When fluorite-type tin dioxide is calculated with PBEsol+D3(BJ) (remark: doubtful: it includes the strain energy of another functional's geometry), the total energy with respect to the Cc structure is -332.3 meV/atom.